{"formula": "Ga2Cu7Ca3", "sg": "#12", "case": "gallium-site silicon (SiGa), 1 of 6 replaced", "xc": "DFT (r2SCAN)", "lattice constant a [Å]": 9.121, "lattice constant b [Å]": 5.274, "lattice constant c [Å]": 8.733, "mean distance from the doped site to its 6 nearest neighbours [Å]": 2.455, "change in volume per atom [%]": -0.348}
{"formula": "AlLa2Si2", "sg": "#127", "xc": "DFT (r2SCAN)", "lattice constant a [Å]": 7.132, "lattice constant c [Å]": 4.647}